When the (1 1 0) LiMgPdSn-type VFeCoAl surface (6.0 Å film) is calculated with AM05, the magnetic moment is 0.1 μB per atom.
We ran GGA-PBE on a (110) film of NiFe (about 9 Å thick ({100} on the underlying cubic axes), with Ru for the outermost Fe) and found that its magnetic moment is 1.5 μB per atom.
We ran r²SCAN on the (001) surface of MnReGe2 [P21] (9.6 Å film) and found that its magnetic moment is 0.6 μB per atom.
When L12 AlFe3 is calculated with r2SCAN+rVV10, the magnetic moment is 1.8 μB per atom. As measured, AlFe3 (Fm-3m) has a saturation moment per atom of 1.3 μB.
When the (1 1 1) Mn3Ge surface [Pm-3m] (6.2 Å film) is calculated with GGA-PBEsol, the magnetic moment is 1.3 μB per atom.
When D019 MoCo3 [P63/mmc] is calculated with RPBE, the magnetic moment is 0.2 μB per atom.
When Li2CrO3 [Cc] is calculated with GGA-PBE, the magnetic moment is 0.3 μB per atom.
We ran GGA-PBE on the (1 1 0) CoFe surface [Pm-3m] (11.9 Å film) and found that its magnetic moment is 2.2 μB per atom.